DFT results

Task: estimate the PBEsol result for the point defect V_{Al}× (site 2 of 2) in Al2 Ga1 N5 Sc2 in Imm2, #44 (50-atom simulation cell).
Answer: net spin magnetic moment per cell 3 μB and maximum spin magnetic moment on a single atom 0.570 μB

Q: What does r²SCAN give for a neutral Hf-on-Ti antisite (14-fold site) in HfTi4N in P-1 (36-atom cell)?
A: The average outward relaxation of the first-neighbor shell around the defect is 0.055 angstrom and the largest host-atom relaxation distance is 0.056 angstrom.

Q: What does HSE06 give for a neutral O vacancy (next to 2 Mg and 2 Zn) in Mg2CdZn2O5 in C2 (30-atom cell, from the pure elements) (remark: doubtful: it includes the strain energy of another functional's geometry)?
A: The ΔEf is 4.94 eV.

Task: estimate the HSE06+D3(BJ) result for a neutral Sb interstitial in Sb8Te3 in C2/m (33-atom cell).
Answer: density of states within about 0.4 eV of the Fermi energy 0.229 states/eV per atom

Task: estimate the HSE06 result for As4 Cs4 Cu3 Ni1 in P1, #1.
Answer: density of states within about 0.4 eV of the Fermi energy 0.275 states/eV per atom, spin polarisation of the electronic states near the Fermi level -2.12 % and maximum spin magnetic moment on a single atom 0.932 μB

Task: estimate the HSE06+D3(BJ) result for the point defect P_{S} (site 3 of 4) in Mo1 S8 Ta2 W1 in Imm2, #44 (1/16 substitution).
Answer: density of states within about 0.4 eV of the Fermi energy 0.237 states/eV per atom

Q: What does HISS give for the As1 Cd4 I1 Se2(100) surface in I4̄2m, #121 (t_film = 15.6 Å) (remark: doubtful: it includes the strain energy of another functional's geometry)?
A: The surface formation energy is 0.40 J m-2.

Q: What does r²SCAN give for Mg1 Pt2 Sr1 Zn1 in I4̄m2, #119?
A: The density of states within about 0.4 eV of the Fermi energy is 0.331 states/eV per atom.